Calculated properties

Task: estimate the r2SCAN+rVV10 result for Ba3Sn2O7 [I4/mmm].
Answer: ρ_calc 6.89 g/cm³, energy relative to competing phases -1 meV atom⁻¹ and cohesive energy 5.44 eV per atom

Task: estimate the r2SCAN+rVV10 result for lanthanum nitride (La4N3) [C2/m].
Answer: ρ_calc 6.69 g/cm³, energy relative to competing phases 25 meV atom⁻¹, cohesive energy 5.83 eV per atom and total density of states (TDOS) at EF 0.45 per eV per atom

Task: estimate the HSE06 result for titanium gallium aluminum nitride (Ti4GaAlN2) [P-6m2].
Answer: ρ_calc 5.12 g/cm³ and energy relative to competing phases 0 meV atom⁻¹

Q: What does r2SCAN+rVV10 give for yttrium zirconium nitride (Y8ZrN6) [R-3]?
A: The ρ_calc is 5.53 g/cm³, the energy relative to competing phases is 60 meV atom⁻¹, the cohesive energy is 6.22 eV per atom and the total density of states (TDOS) at EF is 0.31 per eV per atom.

Q: What does r2SCAN+rVV10 give for La4As2O [I4/mmm]?
A: The ρ_calc is 6.58 g/cm³, the energy relative to competing phases is 164 meV atom⁻¹, the cohesive energy is 5.48 eV per atom and the total density of states (TDOS) at EF is 0.80 per eV per atom.

Q: What does r2SCAN give for cadmium gallium oxide (Cd2Ga2O5) [Pbca]?
A: The ρ_calc is 6.75 g/cm³, the energy relative to competing phases is 43 meV atom⁻¹ and the cohesive energy is 4.13 eV per atom.

Q: What does r2SCAN give for tin vanadium oxide (SnVO4) [I41md]?
A: The ρ_calc is 5.90 g/cm³, the energy relative to competing phases is 56 meV atom⁻¹ and the cohesive energy is 5.41 eV per atom.

Task: estimate the r2SCAN+rVV10 result for calcium magnesium antimonide (CaMgSb) [I4/mmm].
Answer: ρ_calc 3.90 g/cm³, energy relative to competing phases 14 meV atom⁻¹, cohesive energy 3.15 eV per atom and total density of states (TDOS) at EF 0.21 per eV per atom

Q: What does r2SCAN give for Fe3B2 [P4/mbm]?
A: The ρ_calc is 7.12 g/cm³, the energy relative to competing phases is -4 meV atom⁻¹, the cohesive energy is 5.52 eV per atom and the total density of states (TDOS) at EF is 0.43 per eV per atom.

Task: estimate the PBEsol result for Ti2Ag intermetallic [I4/mmm].
Answer: ρ_calc 6.79 g/cm³, energy relative to competing phases -15 meV atom⁻¹ and total density of states (TDOS) at EF 0.68 per eV per atom

Task: estimate the PBEsol result for calcium lanthanum cobalt arsenide (CaLaCo4As4) [P4/mmm].
Answer: ρ_calc 7.31 g/cm³, energy relative to competing phases 3 meV atom⁻¹ and total density of states (TDOS) at EF 0.63 per eV per atom

Q: What does r2SCAN give for barium lead tantalum oxide (Ba5PbTa36O96) [C2]?
A: The ρ_calc is 8.21 g/cm³, the energy relative to competing phases is 7 meV atom⁻¹ and the cohesive energy is 7.27 eV per atom.

Q: What does LDA give for yttrium zirconium nitride (YZr2N3) [I4/mmm]?
A: The ρ_calc is 7.07 g/cm³, the energy relative to competing phases is 42 meV atom⁻¹ and the total density of states (TDOS) at EF is 0.26 per eV per atom.

Task: estimate the r2SCAN+rVV10 result for barium aluminum selenide (BaAl2Se4) [Cccm].
Answer: ρ_calc 4.20 g/cm³, energy relative to competing phases -57 meV atom⁻¹ and cohesive energy 4.45 eV per atom
Measurements on BaAl2Se4 (P4/nnc) find a density of 4.18 g/cm³ (directly measured density).

Q: What does r2SCAN+rVV10 give for Cu2SnTe3 [Cc]?
A: The ρ_calc is 6.16 g/cm³, the energy relative to competing phases is 18 meV atom⁻¹ and the cohesive energy is 3.36 eV per atom.
Measurements on Cu2SnTe3 (cubic, F-43m) find a density of 6.29 g/cm³ (calculated from X-ray cell).

Task: estimate the r2SCAN result for Ni2Zn3Ge [Fd-3m].
Answer: ρ_calc 8.24 g/cm³, energy relative to competing phases 13 meV atom⁻¹, cohesive energy 3.15 eV per atom and total density of states (TDOS) at EF 0.32 per eV per atom
In the lab, it shows a density of 7.96 g/cm³ (Ni2SiZn3 type, X-ray density, X-ray diffraction).